| Formula | Space group | Case | Method | Remark | Result |
|---|---|---|---|---|---|
| Sm$_{2}$IrAg | P2$_{1}$/m | - | PBEsol | 4f levels left out | computed E$_{g}$ 0.00 eV |
| K$_{2}$Ta$_{3}$Ru$_{8}$In$_{2}$Sn$_{5}$ | P$\bar{4}$m2 | - | r2SCAN+rVV10 | - | mean specific surface energy of the Wulff polyhedron 0.29 J m⁻²; percentage area of the main crystallographic form in the equilibrium habit 85 %; particle flatness (Wulff model) 11.51; elongation of the crystal's equilibrium form 1; Wulff crystal sphericity 0.41 |
| lead iodide | Cccm | carriers: holes | HSE06 | - | HSE06 hole effective mass along the lightest direction 0.25 m_0; maximum effective mass of holes over all directions with the HSE06 hybrid functional 4.23 m_0; assured hole DOS mass m$_{dh}$ calculated with the HSE06 hybrid functional 0.58 m_0; valence band complexity factor N$_{v}$*K* from HSE06 2.4; assured HSE06 complexity factor for holes 1.6; smallest HSE06 direct gap between the top two valence bands near the band edge 0.24 eV |
| Cd(NH3)F2·H2O | Cm | - | r2SCAN+D4 | - | crystallographic density D$_{x}$ 3.60 g cm⁻³; formation energy ΔE$_{cp}$ relative to the most competing phases 24 meV/atom |